Computed values

Calculations on a neutral B vacancy in thorium hexaboride (ThB₆) (Pm3̄m) (28-atom cell) with PBEsol yield a density of states within about 0.4 eV of the Fermi level of 0.185 states/eV per atom.
With PBE, we obtain for ordered Sc₂In₀.₅Ga₀.₅ (P6̄m2) a formation energy of -0.41 eV/atom.
Calculations on ordered Ge₀.₆₂₅Si₀.₃₇₅ (P3m1) with HSE06@PBE yield a calculated widest gap near the Fermi level of 0.725 eV and a calculated gap between filled and empty levels of 0.725 eV.
With HSE03, we obtain for a neutral B interstitial in GaBSb2 (P-4m2) (64-atom cell) a largest spin moment on one atom of 0.133 μB.
With HSE06, we obtain for ordered AlSb₀.₅P₀.₅ (R3m) a calculated band gap of 1.18 eV.
Calculations on neutral Sc on the Re site in ScTaReZn (F4̄3m) (32-atom cell, from the pure elements) with PBEsol yield a formation energy of 1.81 eV.
Calculations on a sheet of rhombohedral Bi2Se3 (R-3m) (3 layers) with HSE06@PBE yield an ionization energy of 5.70 eV.
With PET-OMAD-S+D3(BJ) (machine-learned potential), we obtain for the (100) surface of Li3PSe4 (I-42m) (6.0 Å film) a surface energy of 0.63 J/m2.